According to r²SCAN+rVV10, one HF molecule in amorphous SiO2 (low density) (at one cell's bottleneck, centred 2.9 Å from the nearest atom of the undisturbed glass, closest contact H to O 2.25 Å) (remark: not checked against measurements; the glass is a bond-switching model; a lower path may be missing) has a permeation energy barrier ΔE_perm (top of the easiest pathway through the glass, with the free gas as zero) of -0.24 eV, a percolation barrier for diffusion through the glass, measured from the deepest site of 0.24 eV and a ZPE correction to the permeation barrier of 0.03 eV.